DFT results

SnSb2Te4, free-standing 2D crystal by PBEsol => conduction band minimum below the vacuum level 4.30 eV